Within binary-encounter-Bethe (BEB) theory on Hartree-Fock orbitals with an ωB97M-V threshold, gaseous YF3 (name: yttrium trifluoride) (remark: not checked against measurements; Hartree-Fock's electronic state may differ from DFT's) is found to have a total electron ionization (EI) cross-section maximum of 6.59 Å² and an electron energy at the ionization cross section maximum of 114 eV. Within binary-encounter-Bethe (BEB) theory on Hartree-Fock orbitals with an ωB97M-V threshold, gaseous Si(SiH3)Cl (name: chloro(silyl)silicon) (remark: not checked against measurements) is found to have a total electron ionization (EI) cross-section maximum of 11.3 Å² and an electron energy at the ionization cross section maximum of 59 eV. gaseous RuOCl4 (name: tetrachlorooxoruthenium) was studied in binary-encounter-Bethe (BEB) theory on Hartree-Fock orbitals with an ωB97M-V threshold (remark: not checked against measurements; Hartree-Fock's electronic state may differ from DFT's), where its total electron ionization (EI) cross-section maximum equals 16.5 Å² and its electron energy at the ionization cross section maximum equals 78 eV. Within binary-encounter-Bethe (BEB) theory on Hartree-Fock orbitals with an ωB97M-V threshold, gaseous ZnCl(NC4H8) (name: chloro(pyrrolidino)zinc) (remark: not checked against measurements) is found to have a total electron ionization (EI) cross-section maximum of 17.6 Å² and an electron energy at the ionization cross section maximum of 78 eV. gaseous PhNHMe (name: N-methylaniline) was studied in binary-encounter-Bethe (BEB) theory on Hartree-Fock orbitals with an ωB97M-V threshold, where its total electron ionization (EI) cross-section maximum equals 17.7 Å². Within binary-encounter-Bethe (BEB) theory on Hartree-Fock orbitals with an ωB97M-V threshold, gaseous SiH3(SiMe3) (name: (trimethylsilyl)silane) (remark: not checked against measurements) is found to have a total electron ionization (EI) cross-section maximum of 16.4 Å² and an electron energy at the ionization cross section maximum of 67 eV. gaseous IrCp(NMe3) (name: (cyclopentadienyl)(trimethylamine)iridium) was studied in binary-encounter-Bethe (BEB) theory on Hartree-Fock orbitals with an ωB97M-V threshold (remark: not checked against measurements; Hartree-Fock's electronic state may differ from DFT's), where its total electron ionization (EI) cross-section maximum equals 29.8 Å² and its electron energy at the ionization cross section maximum equals 72 eV. Within binary-encounter-Bethe (BEB) theory on Hartree-Fock orbitals with an ωB97M-V threshold, gaseous NCl (name: nitrogen monochloride) (remark: not checked against measurements) is found to have a total electron ionization (EI) cross-section maximum of 4.55 Å² and an electron energy at the ionization cross section maximum of 79 eV. gaseous Si(vinyl) (name: vinylsilicon) was studied in binary-encounter-Bethe (BEB) theory on Hartree-Fock orbitals with an ωB97M-V threshold (remark: not checked against measurements), where its total electron ionization (EI) cross-section maximum equals 8.99 Å² and its electron energy at the ionization cross section maximum equals 60 eV. gaseous ClF2 (name: chlorine difluoride) was studied in binary-encounter-Bethe (BEB) theory on Hartree-Fock orbitals with an ωB97M-V threshold (remark: not checked against measurements), where its total electron ionization (EI) cross-section maximum equals 4.70 Å² and its electron energy at the ionization cross section maximum equals 107 eV. gaseous TaI3 (name: tantalum triiodide) was studied in binary-encounter-Bethe (BEB) theory on Hartree-Fock orbitals with an ωB97M-V threshold (remark: not checked against measurements; Hartree-Fock's electronic state may differ from DFT's; a ground state's spin is unsure), where its total electron ionization (EI) cross-section maximum equals 19.8 Å² and its electron energy at the ionization cross section maximum equals 56 eV. gaseous C3F6 (name: hexafluoropropene) was studied in binary-encounter-Bethe (BEB) theory on Hartree-Fock orbitals with an ωB97M-V threshold, where its total electron ionization (EI) cross-section maximum equals 9.56 Å². gaseous MoO2F2 (name: difluorodioxomolybdenum) was studied in binary-encounter-Bethe (BEB) theory on Hartree-Fock orbitals with an ωB97M-V threshold (remark: not checked against measurements; Hartree-Fock's electronic state may differ from DFT's), where its total electron ionization (EI) cross-section maximum equals 7.53 Å² and its electron energy at the ionization cross section maximum equals 114 eV. gaseous Pd(allyl)(NH2) (name: (allyl)(amido)palladium) was studied in binary-encounter-Bethe (BEB) theory on Hartree-Fock orbitals with an ωB97M-V threshold (remark: not checked against measurements; Hartree-Fock's electronic state may differ from DFT's), where its total electron ionization (EI) cross-section maximum equals 15.2 Å² and its electron energy at the ionization cross section maximum equals 79 eV. gaseous Hf(MeCp)(NMe2) (name: (dimethylamido)(methylcyclopentadienyl)hafnium) was studied in binary-encounter-Bethe (BEB) theory on Hartree-Fock orbitals with an ωB97M-V threshold (remark: not checked against measurements; Hartree-Fock's electronic state may differ from DFT's; a ground state's spin is unsure; spin-contaminated), where its total electron ionization (EI) cross-section maximum equals 27.1 Å² and its electron energy at the ionization cross section maximum equals 69 eV. Within binary-encounter-Bethe (BEB) theory on Hartree-Fock orbitals with an ωB97M-V threshold, gaseous GaH2(PH3) (name: dihydrido(phosphine)gallium) (remark: not checked against measurements) is found to have a total electron ionization (EI) cross-section maximum of 9.03 Å² and an electron energy at the ionization cross section maximum of 61 eV.